Calculated properties

1. an extra Pd atom in amorphous Ti42Si8N50, relaxed from the largest voids, mean over sites: DFT-r2SCAN (remark: a learned potential made the glass) QTAIM charge of Pd at the saddle point of the hop with the smallest migration barrier -0.27 e, QTAIM atomic volume of Pd at the saddle point of the hop with the smallest migration barrier 20.6 Å³, Pd magnetic moment at the saddle point of the easiest hop 0 μB, distance from Pd to its nearest atom at the easiest hop's saddle 2.16 angstrom
2. 4H-SiC in P63mc, S on C's site next to Ti on Si's site, 4H polytype, charge 0, spin 1, on the quasi-cubic site of C and the quasi-cubic site of Si, about C3v symmetry, nucleus: Si with 3 C at 1.84 to 1.86 Å and 1 S at 2.16 Å, 3.73 Å from the atom with the most spin, mean of 3 alike: r2SCAN on HSE06 geometries integrated spin magnetization in the atom's Voronoi volume 0.039 electrons
3. SiO₂ on strained Si₀.₇₅Ge₀.₂₅(110) lattice-matched in plane to Si, O atom (bonded to 1 P at 1.59 Å and 1 Si at 1.60 Å with an angle of 159°; bonded to the added P; 3.9 Å into the amorphous SiO2 from the interface) at a Si dangling bond (backed by three O) with P in place of the Si (charge 0; 4.3 Å into the amorphous SiO2 from the interface) in a stack: DFT-HSE06 (remark: one small model of the interface) oxygen partial atomic charge (IAO scheme, ground state) -0.88 e
4. cubic BAs in F-43m, Ni on B's site, net spin 3 μB at charge 0 and 2 μB at charge -1: DFT-r2SCAN (remark: the carrier changes its orbital on the way; such barriers missed their lab check, and real ones can be far lower) activation barrier for capture of an electron at charge 0, Marcus model 0.77 eV, Marcus barrier for hole capture in charge state -1 0.28 eV
5. W solute at the CSL-matched Cu(111)‖Ru(0001) interface, one solute atom per 0.72 nm², matched at 13:12 surface cells, rotated by 16.1°, Ru strained by -2.7% and -2.7%: DFT-PBEsol (remark: not checked against measurements; an idealized interface, with no sites tried inside the Ru) lowest segregation energy, referenced to a substitutional site in bulk Cu (negative values favour segregation) -1.33 eV
6. clean Cu(111), band of the rock of CH3 bonded to Si (the highest in wavenumber of 3 such; 3 modes per cell) at the reacting site after the step SiMe3(NMe2) → SiMe3* + NMe2*, 0.9 nm² cell: DFT-PBEsol (remark: such values missed their lab check in r2SCAN+rVV10; the product may have lower forms) harmonic vibrational frequency (intensity-weighted average) 796 1/cm
7. 2L Al₂Se₃ (α-In₂Se₃ type, fourfold sides outward, AbBcA BaCcB), sites lettered from the bottom, anions in capitals: rev-vdW-DF2 with spin-orbit coupling (remark: not checked against measurements) VB edge position at Γ relative to E_vac on the upper side -4.792 eV, layer 1 character of the valence-band maximum (bottom layer = 1) 62 %, layer 2 character of the valence-band maximum (bottom layer = 1) 38 %, CBM at M vs. vacuum (top surface) -3.264 eV, fraction of the CBM probability density in layer 1 from the bottom 26 %, fraction of the CBM probability density in layer 2 from the bottom 74 %
8. OH-terminated α-cristobalite SiO₂(101) with 4.9 OH nm⁻² as single silanols, reaction Ge-O-H* + AlMe3 → Ge-O-AlMe2* + CH4 (next cycle's ligand exchange; following O-H* + GeCl4 → O-GeCl3* + HCl and then O-GeCl3* + H2O → O-GeCl2(OH)* + HCl and then O-GeCl2(OH)* + H2O → O-GeCl(OH)2* + HCl and then O-GeCl(OH)2* + H2O → O-Ge(OH)3* + HCl; the grafted Ge is bonded to one O of the surface), 1.63 nm² cell: transition-state theory on HSE06-D3(BJ)//r2SCAN+rVV10 with a ωB97M-V cluster correction (remark: r2SCAN+rVV10 missed its lab check on barriers) log10 of the number of barrier crossings per second per free site from the gas at 1 Torr and 400 °C 4.4, log10 of the first-order rate constant in s⁻¹ for barrier crossing from the adsorbed state at 100 °C 5.7, log10 of the first-order rate constant in s⁻¹ for barrier crossing from the adsorbed state at 200 °C 7.3, log10 of the first-order rate constant in s⁻¹ for barrier crossing from the adsorbed state at 300 °C 8.3, log10 of the first-order rate constant in s⁻¹ for barrier crossing from the adsorbed state at 400 °C 9.0
9. scission by HF(aq) with HCl(aq) of the Si–N bond in the Si(NHSiH₃)(OH)₂-NHSiH₃ cluster model of SiN_x, 3 further explicit waters, etchant at 1 mol/L, its parts already together, associative path: ωB97M-V/SMD//B3LYP-D4 (remark: this method missed its lab check; ωB97M-V's Si-N barriers are far below those from measured etch rates) Gibbs energy of activation at 25 °C taken as the largest increase from the reactants or any preceding minimum 22.8 kJ/mol, common logarithm of the transition-state theory (TST) rate per bond per second with 1 molar pre-associated etchant at 25 °C 8.8
10. clean Ge(001)-(2×1), reaction SiH2Cl2(g) → SiHCl2* + H* (dissociative adsorption; SiHCl2 goes to the B atom and H to the Ge atom) at the two atoms of one dimer (bare Ge and bare B), 2.56 nm² cell: r2SCAN+rVV10 (remark: this method missed its lab check on barriers; a higher saddle may lie on the way; one fragment hasn't reached its own site; the saddle covers only a later part of the step) forward barrier from the beginning of the reaction path 0.35 eV, apparent barrier referenced to separated reactants -0.45 eV
11. adsorbed O₃ on Ru(0001) bearing 2.0 preadsorbed trimethylenemethane (tmm) units per nm², 1.02 nm² cell, tmm: trimethylenemethane: optB88-vdW//rev-vdW-DF2 (remark: the same calculation in rev-vdW-DF2 missed its lab check on clean surfaces; an adsorbed state may be short-lived; it may split as it lands) adsorption energy ΔE_ads (exothermic negative) -3.23 eV
12. iridium in Fm3̄m, kink in the [011]-directed step bounding the (100) terrace, unreconstructed, from the vicinal (29 -5 3) surface with kinks 10.8 Å apart and terraces 9.8 Å wide: DFT-PBEsol relaxation-induced lowering of the kink energy εk 80 meV, excess broken bonds per kink over a straight step (bond length ≤ 3.25 Å) 1
13. aluminium in Fm3̄m, argon atoms randomly occupying aluminum lattice sites, 5.8 per 100 lattice sites: DFT-PBEsol (remark: the lattice partly rebuilt itself on relaxing; a cell changed shape, which a film might not allow) density of states at the Fermi level 0.41 states/(eV atom)
14. alpha-aluminium oxide in R3̄c, Ta incorporated on the Al sublattice, net spin 3 μB at charge -1 and 2 μB at charge -2: DD-r2SCAN generalised configuration coordinate offset ΔQ between the -1 and -2 charge states 6.48 amu^½ Å, ΔR_max between charge states -1 and -2 1.10 angstrom
15. ZrSiO4 in I41/amd, vacancy of O next to a vacancy of Zr, charge 0: DFT-r2SCAN (remark: such values missed their lab check) ΔEB(O 1s) w.r.t. perfect bulk (initial-state approx., 1 atom, 3.5 Å from defect center) 0.55 eV, ΔEB(O 1s) w.r.t. perfect bulk (initial-state approx., 1 atom, 5.2 Å from defect center) 1.09 eV
16. hydroxylated wurtzite ZnO(0001), with 5.6 bridging OH per nm², ordered monolayer of the silanetriol C10H7F17O3Si (O-H* + R-Si(OH)3 → O-Si(OH)2R* + H2O, R = 1H,1H,2H,2H-perfluorodecyl): r2SCAN+rVV10 on rev-vdW-DF2 geometries (remark: not checked against measurements; the polar slab has an unscreened field; the silanes aren't cross-linked; a small difference, which magnifies errors; at one density or more, protons moved, so the layer isn't quite the equation's product; at one density or more, includes a rearrangement of the surface) grafting energy per additional molecule between grafting densities of 2.22 and 2.77 nm⁻² (negative = favourable) -4.6 eV, grafting energy per additional molecule between grafting densities of 2.77 and 3.70 nm⁻² (negative = favourable) -0.8 eV